SrRaF4 in I4_1/amd, #141 by DFT-r2SCAN → energy separation between the two highest valence bands 0.00 eV
W2SrBaO8 in I-4m2, #119 by DFT-r2SCAN → energy separation between the two highest valence bands 0.00 eV
URb4S5 in I4/m, #87 by r²SCAN+rVV10 → energy separation between the two highest valence bands 0.45 eV
BiSrF5 in C2/c, #15 by DFT-r2SCAN → energy separation between the two highest valence bands 0.30 eV
delafossite CuCoO2 in R-3m by r²SCAN+U → energy separation between the two highest valence bands 1.02 eV
Tl2TeI2Cl4 in I4/m, #87 by r²SCAN+rVV10 → energy separation between the two highest valence bands 1.06 eV
Sr4ZnRe2O12 in R-3m by DFT-r2SCAN → energy separation between the two highest valence bands 0.00 eV
ReCs3O5 in Cmcm, #63 by DFT-r2SCAN → energy separation between the two highest valence bands 0.00 eV
C7H5F2NO2 in P212121 by r²SCAN+rVV10 → energy separation between the two highest valence bands 0.00 eV
Sb2Se2BrCl in P3m1, #156 by r²SCAN+rVV10 → energy separation between the two highest valence bands 0.51 eV
HgCu2SiTe2Se2 in Fmm2, #42 by r²SCAN+rVV10 → energy separation between the two highest valence bands 0.00 eV
C4H7N3O2 in P2_1/c, #14 by r²SCAN+rVV10 → energy separation between the two highest valence bands 0.05 eV
BiSrF7 in P2_1/m, #11 by DFT-r2SCAN → energy separation between the two highest valence bands 0.02 eV
Mg5Te4Se in P3m1, #156 by r²SCAN+rVV10 → energy separation between the two highest valence bands 0.00 eV
Ba3Sb2P4O16 in C2/c, #15 by DFT-r2SCAN → energy separation between the two highest valence bands 0.15 eV
K2NaBiF6 in P21/c by DFT-r2SCAN → energy separation between the two highest valence bands 0.00 eV
AlTlSiO4 in Pnma, #62 by DFT-r2SCAN → energy separation between the two highest valence bands 0.00 eV
NH4I3 in Pnma, #62 by r²SCAN+rVV10 → energy separation between the two highest valence bands 0.00 eV
PdCaF6 in R-3m, #166 by DFT-r2SCAN → energy separation between the two highest valence bands 0.08 eV
Hf2MgRb2O6 in R-3, #148 by DFT-r2SCAN → energy separation between the two highest valence bands 0.00 eV
Ba2UO2N2 in I4/mmm by DFT-r2SCAN → energy separation between the two highest valence bands 1.33 eV
demicheleite-(I) (bismuth sulfoiodide) by r²SCAN+rVV10 → energy separation between the two highest valence bands 0.00 eV
Cs4OCl2 in C2/m, #12 by r²SCAN+rVV10 → energy separation between the two highest valence bands 0.03 eV
C10H8Br4N2Pt in Pc, #7 by r²SCAN+rVV10 → energy separation between the two highest valence bands 0.02 eV
K3LiZn2F8 in P-3m1 by DFT-r2SCAN → energy separation between the two highest valence bands 0.00 eV
C10H4F2 in P2_1/c, #14 by r²SCAN+rVV10 → energy separation between the two highest valence bands 0.00 eV
beta-cadmium orthotellurate by DFT-r2SCAN → energy separation between the two highest valence bands 0.00 eV
Cd3CaBr8 in R-3m, #166 by r²SCAN+rVV10 → energy separation between the two highest valence bands 0.00 eV
Rb2LaNb2O7Cl in P4/mmm by DFT-r2SCAN → energy separation between the two highest valence bands 0.00 eV
Pb4BaS5 in Immm, #71 by r²SCAN+rVV10 → energy separation between the two highest valence bands 0.38 eV
UCaSr2N4 in P2/m, #10 by DFT-r2SCAN → energy separation between the two highest valence bands 0.30 eV
Tl3Nd2HoS6 in C2/m by r²SCAN+rVV10 → energy separation between the two highest valence bands 1.06 eV